DFT results

Al4Sb3As (P-43m)
functional: HSE06
remark: doubtful: it includes the strain energy of another functional's geometry
energy of mixing from AlAs and AlSb in the F-43m structure: 25.76 meV/atom